The recoil ejection of H from the surface of Si(110) with one H on every top Si atom and 1.6 per nm² of further H added (outermost H atom with 1 H-Si bond to the surface, recoil along the outward surface normal, 1.25 nm² cell, 0 K) was studied in PBEsol on r2SCAN geometries (remark: the same calculation in r2SCAN missed its lab check on differences between elements' cohesive energies), where its frozen-atom removal energy (to take neutral H far away with every atom frozen) equals 3.65 eV.
Within r2SCAN, the recoil ejection of Br from the surface of initially bare Al(110), then modified (added Br: 4.4 per nm²) (kick along the outward normal to the Br atom, which has 1 Br-Al bond to the surface and is outermost, 0.90 nm² cell at 0 K) (remark: this method missed its lab check on differences between elements' cohesive energies) is found to have a frozen-atom removal energy (to take neutral Br far away with every atom frozen) of 3.29 eV.
Within HSE06 on r2SCAN geometries, the recoil ejection of HfS from the surface of reconstructed bare monoclinic HfO2(001) with O then replaced by S at 2.8 per nm² (kick along the outward surface normal applied to HfS as a unit, bridging ligands included, 4 Hf-O, 1 Hf-S and 1 S-Hf surface bonds, Hf 1.16 Å beneath the topmost atom, 1.06 nm² supercell, T = 0 K) (remark: not checked against measurements) is found to have a frozen-atom removal energy (to take neutral HfS far away with every atom frozen) of 19.53 eV.